First-principles data

## MoRh2Al [P4/mmm]
MACE-MPA-0 (machine-learned potential) results
volume per atom: 14.1 Å^3/atom

## ScTi2Ru3 [P4/mmm]
PBEsol results
bulk modulus B_0: 203 GPa

## Mg2ZnN2 [I4/mmm], (100) slab, d_slab = 9.4 Å
r²SCAN results
surface formation energy: 1.75 J m⁻²

## TiN (titanium nitride)
PBEsol results
bulk modulus B_0: 300 GPa
expt.: bulk modulus = 277 GPa

## Co5Ni3Ag2 [P3m1], rhodium incorporated on the cobalt sublattice (site 5 of 5), 6.67% Rh doping
r²SCAN results
a-axis length: 2.585 angstrom
c-axis lattice parameter: 21.18 angstrom
avg. dopant–NN distance (12 neighbors): 2.550 angstrom
relative change in mean atomic volume: 1.330 %

## AgGaS2 (silver gallium sulfide) [Pmn21], (010) slab, d_slab = 15.8 Å
r²SCAN+D3(BJ) results
calculated energy band gap: 0.37 eV
expt.: bulk AgGaS2 (I-42d): band gap = 2.62 eV (298 K)

## V3Fe2 [P4/mmm], (101) surface, 11.2 Å film
r²SCAN results
remark: doubtful
electronic density of states near the Fermi level (within about 0.2 eV): 0.766 states/eV per atom
largest single-site spin moment (m_max): 2.924 μB

## SrPdAuSn2 [P4/nmm], (100) slab, d_slab = 7.0 Å
HSE06 results
remark: doubtful: it includes the strain energy of another functional's geometry
surface formation energy: 0.77 J m⁻²

## Ti4MoWP4 [P4/m]
PBEsol+DMFT results
calculated energy band gap: 0.00 eV

## BeSiSb2 [I-42d], (110) surface, 8.2 Å film
LAK results
remark: doubtful: it includes the strain energy of another functional's geometry
surface formation energy: 0.83 J m⁻²

## Mg2Pd3Zn4 [C2/m], (010) surface, 5.9 Å film
PET-OMat-S (machine-learned potential) results
surface formation energy: 1.10 J m⁻²

## V2Pt3S3Se7 [Cm], 2D slab, N = 2 layers
r²SCAN+D3(BJ) results
largest single-site spin moment (m_max): 1.260 μB

## LaCoZn [P31m], neutral vacant lanthanum site, supercell of 27 atoms
HSE06 results
electronic density of states near the Fermi level (within about 0.4 eV): 0.507 states/eV per atom

## TiWCoPt [Pmmm], Ir substituting for Pt, 1 in 8
r²SCAN+rVV10+SOC results
substitution energy: 0.20 eV

## Ru2B3 [P63/mmc], Ag substituting for Ru, 1 in 16
PET-OMat-S (machine-learned potential) results
substitution energy: 4.03 eV

## Be2Si2SbAs3 [C2]
r²SCAN results
volume per atom: 20.3 Å^3/atom